Computed values

compound  space group  case  theory  result
AlSiCN  No. 156  +1.2% (0001) biaxial strain  r²SCAN  lowest optical phonon frequency at Γ (imaginary shown as negative) 259.3 cm⁻¹; mean high-frequency relative permittivity 5.391; polarization-averaged long-wavelength refractive index 2.322; optical birefringence (extraordinary minus ordinary) -0.018
Mg-Y-Cu compound Mg3YCu4  No. 123  -  PET-OMAD-S (machine-learned potential)  lowest optical phonon frequency at Γ (imaginary shown as negative) 12.39 cm⁻¹
Ca-Cu-In compound CaCu4In  No. 216  ε_[001] = +0.75%, uniaxial  GGA-PBEsol  lowest optical phonon frequency at Γ (imaginary shown as negative) 105.0 cm⁻¹
Ta6O  C2/m  -  r²SCAN  lowest optical phonon frequency at Γ (imaginary shown as negative) 98.70 cm⁻¹
Cd4Zn4S5Se3  No. 156  -  PET-MAD-S 1.6 (machine-learned potential)  lowest optical phonon frequency at Γ (imaginary shown as negative) 20.09 cm⁻¹; average lattice thermal conductivity at 300 K 3.769 W m-1 K-1; lattice thermal conductivity perpendicular to the c axis at 300 K 4.155 W m-1 K-1; lattice contribution to the c-axis thermal conductivity at 300 K 2.997 W m-1 K-1; isotropic average of the lattice thermal conductivity tensor at 300 K in the absence of isotopic disorder 3.863 W m-1 K-1
half-Heusler ZrIrAs  -  -  r²SCAN  lowest optical phonon frequency at Γ (imaginary shown as negative) 169.3 cm⁻¹; average lattice thermal conductivity at 300 K 12.21 W m-1 K-1; isotropic average of the lattice thermal conductivity tensor at 300 K in the absence of isotopic disorder 12.50 W m-1 K-1
Mn-Ga-Al compound Mn4GaAl  No. 65  -3.6% biaxial strain in (001), no Poisson relaxation  PET-OMat-S (machine-learned potential)  lowest optical phonon frequency at Γ (imaginary shown as negative) 227.3 cm⁻¹
LuNbO4  I41/amd  at 6 GPa  GGA-PBEsol  lowest optical phonon frequency at Γ (imaginary shown as negative) 10.19 cm⁻¹; mean high-frequency relative permittivity 4.285; polarization-averaged long-wavelength refractive index 2.070; optical birefringence (extraordinary minus ordinary) 0.157
TiSnPtSe6 (titanium tin platinum selenide)  No. 149  at a pressure of 6 GPa  r2SCAN+rVV10  lowest optical phonon frequency at Γ (imaginary shown as negative) -77.41 cm⁻¹
Sn3S2Te  P-3m1  -  r²SCAN  lowest optical phonon frequency at Γ (imaginary shown as negative) -79.90 cm⁻¹
AuPbAs  P3m1  on the lattice of AuSnAs  HSE  lowest optical phonon frequency at Γ (imaginary shown as negative) 85.06 cm⁻¹
ScSbO4  No. 14  -  GGA-PBEsol  lowest optical phonon frequency at Γ (imaginary shown as negative) 112.9 cm⁻¹; mean high-frequency relative permittivity 4.646; average lattice thermal conductivity at 300 K 17.93 W m-1 K-1; isotropic average of the lattice thermal conductivity tensor at 300 K in the absence of isotopic disorder 17.99 W m-1 K-1; polarization-averaged long-wavelength refractive index 2.155